compound  symmetry  case  method  remark  result
gas-phase dissociative electron attachment e⁻ + Rh(OMe) → Rh + OCH3⁻  -  -  CCSD(T)//ωB97X-D3(BJ)  not checked against measurements; a ground state's spin is unsure; an atom's spin-orbit lowering may be too small  thermochemical threshold energy at 0 K 1.01 eV
near-interfacial oxygen vacancy in the Si4O5N2/Si(001) system  -  0.3 Å into the amorphous Si4O5N2 from interface 1, total charge 0, reaction: Si-Si + NH3 → Si-NH2 + H-Si  HSE06  one path at one site in one model; an end point may not be fully relaxed; not checked against measurements  energy of the final state relative to the neutral site alone and NH3 in the gas -0.72 eV
3C-SiC  -  Fe-on-C substitution, 1×10²⁰ cm⁻³ neutral defects, iron relaxed off-site into a vacancy–interstitial-like configuration  HSE06 (partly with r²SCAN force constants) + T-matrix and Boltzmann transport  the same calculation in r2SCAN missed its lab check; from a small supercell, whose images affect the defect strongly  mean phonon-defect scattering rate (2 THz) 0.85 ns⁻¹; mean phonon-defect scattering rate (3 THz) 13 ns⁻¹; mean phonon-defect scattering rate (4 THz) 230 ns⁻¹; mean phonon-defect scattering rate (6 THz) 180 ns⁻¹; mean phonon-defect scattering rate (8 THz) 160 ns⁻¹; mean phonon-defect scattering rate (12 THz) 140 ns⁻¹
Ti(cyclo[CCHCHCHCH]) adsorbed on Si/Ti-terminated C54-TiSi2(131) (axes a < b < c)  -  -  RPBE//rev-vdW-DF2  the same calculation in rev-vdW-DF2 missed its lab check  formation energy (against Ti(s), CH4(g) and H2(g)) 5.54 eV
amorphous InGaZnO4  -  O atom (neighbours Ga at 1.91 Å (which has 5 O), In at 2.16 Å (4 O), In at 2.20 Å (5 O); 4.4 Å from the defect) at an O vacancy holding one H (charge 0; as H on metal; the missing O was bonded to 1 In, 1 Ga and 1 Zn; nearest metals Ga at 1.8 Å, Zn at 2.1 Å, In at 2.5 Å, Zn at 2.7 Å and Zn at 3.2 Å)  LAK on r²SCAN geometries  a learned potential made the glass; it may ionize in a larger cell; this form is never the stable one in HSE06  net s spin on the atom (in its PAW sphere) 0.006 electrons; net p spin on the atom (in its PAW sphere) 0.067 electrons
Si2Cl6 adsorbed on bare NiSi(010), in the setting Pnma, whose b is the shortest axis  -  coverage 0.89 per nm², reacted: split into Si2Cl4 (on Ni and Si) and 2 × Cl (on Si), 2 Si-Cl bonds opened  vdW-DF2  not checked against measurements; the thin slab distorts; the surface is metastable, as it has a lower form; other products may be lower  reactive adsorption energy from the gas (negative if exothermic) -1.74 eV
Ti  P63/mmc  slip by 1/3[-1-123] on (11-22)  r2SCAN  not checked against measurements; this method probably overstates the magnetism  unstable stacking fault energy (also relaxed sideways) 875 mJ/m²; fraction of the slip at the energy's maximum (also relaxed sideways) 0.69
WF6 adsorbed on amorphous Al2O3 with 7.2 OH per nm²  -  coverage 0.90 per nm², intact  r²SCAN+rVV10  one small patch, and a learned potential made the glass; the surface is metastable, as it has a lower form; a bond of the surface opens  deformation energy of the surface 0.30 eV; deformation energy of the adsorbate 1.37 eV; interaction energy of the deformed adsorbate and surface -3.10 eV; nonlocal dispersion term of the adsorption energy -0.41 eV
Mo(N(CH3)2)4 adsorbed on Mo(110) precovered with 9.1 O per nm²  -  1.75 nm² cell  optB88-vdW//rev-vdW-DF2  the same calculation in rev-vdW-DF2 missed its lab check on clean surfaces; an adsorbed state may be short-lived  change in adsorption energy from the clean surface (positive if weaker) 0.56 eV
β-Si3N4(0001) with 6.0 OH and 6.0 NH per nm²  -  reaction O-H* + MoCp2H2 → O-MoH(C5H5)2* + H2 (MoCp2H2 = bis(cyclopentadienyl)dihydridomolybdenum), 1.50 nm² cell  r²SCAN+rVV10  the slab has a lower form  length of the new Mo-O bond in the product 2.14 Å
Ru2SrAs2  I4/mmm  structure optimized with r2SCAN  PBEsol  -  mean Fermi velocity 5.20 ×10⁵ m/s
gaseous BCl(OH)  -  name: chloro(hydroxo)boron  PBE0-D3(BJ)//ωB97X-D3(BJ)  not checked against measurements  vertical ionization energy 8.80 eV; adiabatic ionization energy 7.15 eV; vertical electron affinity 0.34 eV; adiabatic electron affinity (the anion is in loosely held pieces) 1.75 eV; anion vertical detachment energy (the anion is in loosely held pieces) 4.40 eV
gas-phase dissociative ionization e⁻ + GaBr3(PMe3) → GaBr3 + PMe3⁺ + 2 e⁻  -  -  B2GP-PLYP-D3(BJ)//ωB97X-D3(BJ)  not checked against measurements  thermochemical threshold energy at 0 K 9.33 eV
V_O in amorphous In-Ga-Zn-O (In:Ga:Zn = 2:3:1 at. ratio)  -  174-atom supercell, sample 2, EF at the CBM, referenced to ½O2  HSE06 (relaxed in HSE06)  a learned potential made the glass; not checked against measurements  formation energy at the most stable site (charge +2) 1.84 eV; formation energy at the most stable site (charge 0) 2.25 eV
gas-phase dissociation MoCp2(OH)2 → MoCp2(OH) + OH  -  -  B2GP-PLYP-D3(BJ)//ωB97X-D3(BJ)  not checked against measurements  bond dissociation energy at 0 K 3.07 eV
(110) facet of RhAl, Al/Rh-terminated, with adsorbed CHC  -  in-plane cell area 1.01 nm²  rev-vdW-DF2  not checked against measurements; the surface itself rearranges; lies above a mixture of thinner and denser layers in rev-vdW-DF2  mean formation energy per adsorbate (9.9 per nm², against CH4(g) and H2(g)) 4.14 eV
gaseous SiF3N(CH3)2  -  10 Pa diluted in 100 Pa N2  unimolecular rate theory on ωB97M(2)//PBE0-D3(BJ)  the same calculation in ωB97M-V missed its lab check on main-group rates  log10 of an upper bound on the total one-step unimolecular decomposition rate in s⁻¹ (100 °C) -33.3; log10 of an upper bound on the total one-step unimolecular decomposition rate in s⁻¹ (200 °C) -22.3; log10 of an upper bound on the total one-step unimolecular decomposition rate in s⁻¹ (300 °C) -15.0; log10 of an upper bound on the total one-step unimolecular decomposition rate in s⁻¹ (400 °C) -9.9; temperature at which an upper bound on the total one-step unimolecular decomposition rate reaches 0.01 s⁻¹ 650 °C
Si(OEt)4 adsorbed on bare MgO(100)  -  adsorbed without dissociation, 0.71/nm²  r²SCAN+rVV10  -  shortest bond from adsorbate O to surface Mg 2.15 Å; shortest bond from adsorbate Si to surface O 1.67 Å; largest change in Si-O bond length on adsorption 0.119 Å
polar orthorhombic (Pca21) HfO2 with Si on 3.12% of the cation sites and Ti on 3.12% of the cation sites  -  stress-free, one quasi-random Hf30SiTiO64 cell  r²SCAN+rVV10  not checked against measurements  calculated band gap (counting any defect levels) 3.36 eV
amorphous In-Ga-Zn oxide (In:Ga:Zn = 2:1:2)  -  28 In atoms, defect-free, quenched sample 3  r²SCAN with semicore states  such values missed their lab check, which had only other elements; a learned potential made the glass  mean size of the quadrupole coupling C_Q of ¹¹⁵In (over all) 211 MHz; mean size of the quadrupole coupling C_Q of ¹¹⁵In (over the 13 bonded to 5 O) 229 MHz; mean size of the quadrupole coupling C_Q of ¹¹⁵In (over the 15 bonded to 6 O) 196 MHz
an SnS-type monolayer of GeS  -  at +4% biaxial strain, uniform polarization reversal at fixed lattice  r2SCAN  not checked against measurements  switching barrier 747.60 meV per 4-atom cell
amorphous Ga-Zn-O with Ga:Zn = 1:1  -  O atom (bonded to 3 Zn; 2.51 Å from the defect) at an O vacancy holding one H (charge -1; as H on metal; the missing O was bonded to 1 Ga and 3 Zn; nearest metals Ga at 1.5 Å, Zn at 1.7 Å, Zn at 1.8 Å, Zn at 2.0 Å and Ga at 3.3 Å)  r2SCAN  not checked against measurements; a learned potential made the glass; metals trap two of the electrons, and in HSE06 such forms are almost never as stable as charge +1; without the cell's charged background, about 0.2 eV higher per unit of positive charge; with the core hole its sign may differ  initial-state O 1s binding-energy shift (relative to its element's mean in the defect-free film) -0.80 eV; initial-state O 1s binding-energy shift (relative to the same atom without the defect) -0.39 eV
Ir3ScB  Pm-3m  structure optimized with r2SCAN  HSE06 + Boltzmann transport with a constant mean free path  not checked against measurements  transverse orbital magnetoresistance Δρ/ρ (averaged over three axes, with field times mean free path at 100 T nm) 0.33 %; transverse orbital magnetoresistance Δρ/ρ (averaged over three axes, with field times mean free path at 1000 T nm) 19 %; longitudinal orbital magnetoresistance Δρ/ρ (averaged over three axes, with field times mean free path at 100 T nm) 0.33 %; longitudinal orbital magnetoresistance Δρ/ρ (averaged over three axes, with field times mean free path at 1000 T nm) 18 %
one Pt atom on free-standing monolayer 1H-MoS2 with two neighbouring empty S columns  -  -  r²SCAN+rVV10  not checked against measurements; leaving the opening costs more  barrier to pass through the sheet from where it lands 1.45 eV